Computed values

At the r²SCAN level, La6In5Ga (space group Cmmm) shows an unscreened Drude ħω_p of 2.98 eV, a lowest of the three principal unscreened plasma energies of 2.89 eV, an energy of the lowest-lying plasmon of 11.65 eV, a plasmonic quality factor −ε$_{1}$/ε$_{2}$ at 633 nm of 0.10, a solar-weighted absorptance of an optically thick sample of 38 % and a visible light transmittance of a 10 nm film of 20 %.
At the r²SCAN level, NiRhPt6 (space group P4/mmm) shows an unscreened Drude ħω_p of 6.32 eV, a lowest of the three principal unscreened plasma energies of 5.77 eV, a plasmonic quality factor −ε$_{1}$/ε$_{2}$ at 633 nm of 0.74, a solar-weighted absorptance of an optically thick sample of 22 %, a visible light transmittance of a 10 nm film of 15 % and a width of the hyperbolic frequency range of 0.00 eV.
According to r²SCAN, LaCr2P2 (space group I4/mmm) has an unscreened Drude ħω_p of 2.66 eV, a lowest of the three principal unscreened plasma energies of 1.49 eV, an energy of the lowest-lying plasmon of 16.31 eV, a solar-weighted absorptance of an optically thick sample of 52 %, a visible light transmittance of a 10 nm film of 28 % and a width of the hyperbolic frequency range of 0.00 eV.
At the r²SCAN level, Mg3Ag4Al (space group R-3m) shows an unscreened Drude ħω_p of 7.84 eV, a lowest of the three principal unscreened plasma energies of 7.55 eV, an energy of the lowest-lying plasmon of 8.77 eV, a plasmonic quality factor −ε$_{1}$/ε$_{2}$ at 633 nm of 0.13, a solar-weighted absorptance of an optically thick sample of 25 % and a visible light transmittance of a 10 nm film of 16 %.
According to r²SCAN, Ti$_{4}$VRh$_{3}$ (space group I4/mmm) has an unscreened Drude ħω_p of 2.58 eV, a lowest of the three principal unscreened plasma energies of 2.01 eV, an energy of the lowest-lying plasmon of 10.23 eV, a plasmonic quality factor −ε$_{1}$/ε$_{2}$ at 633 nm of 0.34, a solar-weighted absorptance of an optically thick sample of 36 % and a visible light transmittance of a 10 nm film of 16 %.
According to r²SCAN, MgNiPdZn (space group F$\bar{4}$3m) has an unscreened Drude ħω_p of 6.52 eV, an energy of the lowest-lying plasmon of 12.84 eV, a plasmonic quality factor −ε$_{1}$/ε$_{2}$ at 633 nm of 0.35, a solar-weighted absorptance of an optically thick sample of 33 %, a visible light transmittance of a 10 nm film of 29 % and an average interband ε₂ between 800 and 2500 nm of 19.
According to r²SCAN, Hf2CuZn3 (space group Pmm2) has an unscreened Drude ħω_p of 4.83 eV, a lowest of the three principal unscreened plasma energies of 4.01 eV, an energy of the lowest-lying plasmon of 15.82 eV, a plasmonic quality factor −ε$_{1}$/ε$_{2}$ at 633 nm of 0.23, a solar-weighted absorptance of an optically thick sample of 44 % and a visible light transmittance of a 10 nm film of 33 %.
At the r²SCAN level, Sc2HfZrAs4 (space group P2/m) shows an unscreened Drude ħω_p of 4.88 eV, a lowest of the three principal unscreened plasma energies of 4.60 eV, an energy of the lowest-lying plasmon of 18.36 eV, a solar-weighted absorptance of an optically thick sample of 54 %, a visible light transmittance of a 10 nm film of 39 % and a width of the hyperbolic frequency range of 0.00 eV.
At the r²SCAN level, PdTe (palladium monotelluride) (space group Imm2) shows an unscreened Drude ħω_p of 3.87 eV, a lowest of the three principal unscreened plasma energies of 2.81 eV, an energy of the lowest-lying plasmon of 15.83 eV, a plasmonic quality factor −ε$_{1}$/ε$_{2}$ at 633 nm of 1.0, a solar-weighted absorptance of an optically thick sample of 33 % and a visible light transmittance of a 10 nm film of 36 %.
At the r²SCAN level, CeZn (space group Pm$\bar{3}$m) shows an unscreened Drude ħω_p of 3.38 eV, an energy of the lowest-lying plasmon of 12.37 eV, a plasmonic quality factor −ε$_{1}$/ε$_{2}$ at 633 nm of 0.16, a solar-weighted absorptance of an optically thick sample of 39 %, a visible light transmittance of a 10 nm film of 25 % and an average interband ε₂ between 800 and 2500 nm of 39.
According to r²SCAN, AgTi3Se6 (space group R-3) has an unscreened Drude ħω_p of 2.23 eV, a lowest of the three principal unscreened plasma energies of 0.97 eV, an energy of the lowest-lying plasmon of 6.51 eV, a solar-weighted absorptance of an optically thick sample of 63 %, a visible light transmittance of a 10 nm film of 53 % and a width of the hyperbolic frequency range of 0.00 eV.
According to r²SCAN, MgIn$_{2}$GaSn$_{2}$ (space group Ibam) has an unscreened Drude ħω_p of 5.26 eV, a lowest of the three principal unscreened plasma energies of 3.95 eV, an energy of the lowest-lying plasmon of 12.32 eV, a plasmonic quality factor −ε$_{1}$/ε$_{2}$ at 633 nm of 0.82, a solar-weighted absorptance of an optically thick sample of 22 % and a visible light transmittance of a 10 nm film of 12 %.
According to r²SCAN, Ni$_{2}$Pt$_{2}$Cu (space group Immm) has an unscreened Drude ħω_p of 5.18 eV, a lowest of the three principal unscreened plasma energies of 4.59 eV, a plasmonic quality factor −ε$_{1}$/ε$_{2}$ at 633 nm of 0.74, a solar-weighted absorptance of an optically thick sample of 28 %, a visible light transmittance of a 10 nm film of 22 % and a width of the hyperbolic frequency range of 0.00 eV.
According to r²SCAN, Sc$_{2}$TiPt$_{9}$ (space group P4/mmm) has an unscreened Drude ħω_p of 3.95 eV, a lowest of the three principal unscreened plasma energies of 3.79 eV, an energy of the lowest-lying plasmon of 11.60 eV, a solar-weighted absorptance of an optically thick sample of 42 %, a visible light transmittance of a 10 nm film of 10 % and a width of the hyperbolic frequency range of 0.00 eV.
According to r²SCAN, LaNiPdSi$_{2}$ (space group I$\bar{4}$m2) has an unscreened Drude ħω_p of 4.82 eV, a lowest of the three principal unscreened plasma energies of 4.30 eV, an energy of the lowest-lying plasmon of 14.62 eV, a solar-weighted absorptance of an optically thick sample of 44 %, a visible light transmittance of a 10 nm film of 38 % and a width of the hyperbolic frequency range of 0.00 eV.
According to r²SCAN, Ba2Zn3In4Sn (space group P-4m2) has an unscreened Drude ħω_p of 4.14 eV, a lowest of the three principal unscreened plasma energies of 2.68 eV, an energy of the lowest-lying plasmon of 10.71 eV, a plasmonic quality factor −ε$_{1}$/ε$_{2}$ at 633 nm of 0.07, a solar-weighted absorptance of an optically thick sample of 39 % and a visible light transmittance of a 10 nm film of 20 %.